First-principles data

crystal	space group	functional	remark	top optical phonon [cm⁻¹]
Fr2YInI6	Fm-3m	PBEsol	without LO-TO splitting	160
SrLaAgSe3	Cmcm	r2SCAN	without LO-TO splitting	175